{"formula": "amorphous InGaZnO4 (cooled at 270 K/ps)", "case": "O atom (bonded to 1 In, 1 Ga and 2 Zn; 3.15 Å from the defect) at interstitial H (charge -1; as H on metal; nearest metals Ga at 1.6 Å, Ga at 2.0 Å, In at 2.6 Å, Zn at 3.5 Å and Zn at 3.5 Å)", "xc": "HSE06 on r²SCAN geometries", "remark": "such values missed their lab check; a learned potential made the glass; usually not the lowest form at this charge; the sign means little, as η is near 1", "¹⁷O C_Q [MHz]": -1.62}
{"formula": "a-In–Ga–Zn–O with cation ratio In:Ga:Zn = 3:1:2", "case": "O atom (bonded to 2 In, 1 Ga and 1 Zn at 1.92 to 2.31 Å), defect-free, quenched sample 4", "xc": "DFT-r2SCAN", "remark": "such values missed their lab check; a learned potential made the glass; the sign means little, as η is near 1", "¹⁷O C_Q [MHz]": 2.61, "EFG asymmetry parameter η": 0.95}